Calculated properties

HSE06 gives rhombohedral F6NiSb (R-3) (at 3 GPa) (remark: doubtful) a calculated band gap of 0.6 eV.